DFT results

When a free-standing ZrO$_2$ slab (parent phase: polar orthorhombic Pca21, orientation: (001), cation layers: 6) (polar axis c, with 2 H2O taken up on each face per 27 Å² cell, faces named by its polarization as cut) is calculated with LDA on r²SCAN+rVV10 geometries (remark: not checked against measurements; the film left that phase as it relaxed, and what it became depends on the search), the surface excess energy per unit area relative to the parent crystal and gaseous H$_2$O at 0 K, averaged over both sides is -0.598 J/m² and the relative energy (references: bulk monoclinic P21/c and free H$_2$O, 0 K) is -125.8 meV per cation.
When a free-standing HfO$_2$ slab (parent phase: polar orthorhombic Pca21, orientation: (101), cation layers: 8) (polar axis c, with 2 × (OH⁻ added on the positive face and H⁺ added on the negative face) per 36 Å² cell) is calculated with r²SCAN on r²SCAN+rVV10 geometries (remark: not checked against measurements; includes the effect of the field from its faces' net charge), the surface excess energy per unit area relative to the parent crystal and gaseous H$_2$O at 0 K, averaged over both sides is 1.102 J/m², the relative energy (references: bulk monoclinic P21/c and free H$_2$O, 0 K) is 374.7 meV per cation and the energy of reaction of the pristine film with H$_2$O, per charge pair formed on its faces (negative if exothermic) is -2.262 eV.
When a free-standing Hf$_{0.5}$Zr$_{0.5}$O$_2$ slab (parent phase: polar orthorhombic Pca21, orientation: (100), cation layers: 6) (polar axis c, Hf and Zr in alternate planes, in-plane lattice relaxed, with areas as cut, bare, faces named by its polarization as cut) is calculated with PBEsol on r²SCAN+rVV10 geometries (remark: not checked against measurements; the film left that phase as it relaxed, and what it became depends on the search), the surface excess energy per unit area relative to the parent crystal, averaged over both sides is 1.104 J/m², the energy measured from that of the bulk P21/c monoclinic structure is 348.2 meV per cation and the vacuum level offset ΔE$_{vac}$ (positive polar face minus negative polar face) is -0.01 eV.